We ran MACE-MPA-0 (machine-learned potential) on La₂InPbSi₂ [Imm2, #44] (remark: without LO-TO splitting) and found that its top optical phonon is 293 cm-1.
We ran GGA-PBEsol on SnSi3 [Fmm2] (+3.6% shear strain between [100] and [001]) (remark: without LO-TO splitting) and found that its top optical phonon is 474 cm-1.
We ran PET-OMat-S (machine-learned potential) on TaNb₄P₅ [P-6m2, #187] (remark: without LO-TO splitting) and found that its top optical phonon is 400 cm-1.
When InGaSb₂ [C222, #21] is calculated with SevenNet-0 (machine-learned potential) (remark: without LO-TO splitting), the top optical phonon is 109 cm-1.